Computed values

| Formula | Space group | System | Theory | Remark | Result | observed |
|---|---|---|---|---|---|---|
| Ge3Si | P-6m2 | neutral Ge vacancy (site 2 of 3), 32-atom simulation cell, Ge-rich chemical potentials | PBEsol | - | E_f 2.13 eV | - |
| anti-CdI2-type Ti2O | P-3m1 | (10-10) surface, 7.7 Å film | PBEsol | - | work function Φ 3.66 eV | - |
| Bi3SbS2TeSe3 | Cm | - | HSE06+D3(BJ) | - | calculated bandgap 0.72 eV | - |
| Si2GeSn | P3m1 | (11-20) surface, 8.2 Å film, hydrogen-capped | r2SCAN | doubtful: it includes the strain energy of another functional's geometry | surface formation energy with respect to the bulk and H2 molecules 0.192 J/m^2 | - |
| cubic SeZn (110) | - | film 8.1 angstroms in thickness | PBE | - | γ_surf 0.31 J/m^2 | surface energy = 0.6 J/m² ((110) face, fracture energy, fracture experiments) |
| AlAsGaP | Pmm2 | In substitutional on Ga, 1 out of 8 | r2SCAN | - | ΔE_sub 0.30 eV | - |
| B3As2Sb | P3m1 | Si substituting for As (site 1 of 2), 1 in 8 | r2SCAN | - | length of lattice vector a 3.488 Å; lattice constant c 8.595 Å; average nearest-neighbor distance at the 4-coordinate dopant site 2.062 Å; per-atom volume change ΔV/V_0 -0.675 % | - |
| GeLaPt | I41md | - | r2SCAN+rVV10 | - | DOS near E_F (about ±0.2 eV) 0.566 states/eV per atom | - |
| Al6As4PSb | P3m1 | neutral As vacancy (site 3 of 4), supercell of 48 atoms | LAK | doubtful: the moment doesn't fit the electron count, so bands are partly filled on this k-mesh | total spin magnetic moment of the cell 0.778 μB; max. atomic spin moment m_s 0.049 μB | - |
| GeMg5 | R32 | - | LDA | doubtful | DOS near E_F (about ±0.4 eV) 0.432 states/eV per atom | - |
| Na2LiGa3S3Se3 | P31m | (10-10) surface, 11.1 Å film | PBEsol | doubtful: it includes the strain energy of another functional's geometry | γ_surf 0.07 J/m^2 | - |
| GaO3Sc | R32 | - | LDA | doubtful: it includes the strain energy of another functional's geometry | formation energy from the elements -3.10 eV per atom | - |
| AsBrMg2 | R3m | neutral As vacancy, 28-atom cell, μ_i = μ_i(pure element) | MACE-MPA-0 (machine-learned potential) | - | E_f 1.93 eV | - |
| HfO3Sr (100) | Pnma | film 11.6 angstroms in thickness | r2SCAN+D3(BJ)-ATM | - | CBM depth below vacuum 1.83 eV | - |
| MoNbSe8W2 | P3m1 | In substitutional on W (site 2 of 2), 1 out of 8 | r2SCAN+D3(BJ) | - | ΔE_sub 4.04 eV | - |
| Ge2PtTi | Pmn21 | - | PBEsol | - | length of lattice vector a 3.692 Å; lattice constant b 5.608 Å; lattice constant c 6.261 Å; density 9.945 g/cm3; mean nearest-neighbour distance 2.559 Å; shortest interatomic distance 2.555 Å | - |
| w-AlN | - | neutral interstitial O, 48-atom cell, μ_i = μ_i(pure element) | LDA | doubtful: it includes the strain energy of another functional's geometry | E_f 0.61 eV | - |
| spinel CoCr2O4 | - | neutral Cr on the Co site, supercell of 28 atoms | PBEsol | - | mean outward displacement of first-shell atoms from the defect site -0.009 Å; largest displacement of a host atom 0.031 Å | - |
| Al4C6Hf3 | R-3m | neutral Hf vacancy (site 1 of 2), supercell of 52 atoms | r2SCAN | - | DOS near E_F (about ±0.4 eV) 0.225 states/eV per atom | - |
| AlGa2InO6 | R3 | - | PBEsol | - | static dielectric constant κ 14.0 | - |
| CaLi2Si (110) | P4/mmm | film 5.0 angstroms in thickness | PBE | - | mean nearest-neighbour distance 2.703 Å; slab thickness between the outermost nuclei 2.879 Å; shortest interatomic distance 2.548 Å | - |
| FK2O3P | Pnma | neutral K vacancy (7-fold site), supercell of 28 atoms | PBEsol | doubtful | total spin magnetic moment of the cell 0.395 μB; max. atomic spin moment m_s 0.065 μB | - |
| SiC2 | P-3m1 | (11-20) surface, 4.4 Å film | HSE06@PBE | doubtful: the step to a band edge, which was taken from another method's bands, may not hold here | calculated bandgap 0.95 eV | - |
| alpha-Ge (110) | - | 6.0 Å thick hydrogen-passivated film | MACE-MPA-0 (machine-learned potential) | - | surface formation energy with respect to the bulk and H2 molecules 0.368 J/m^2 | - |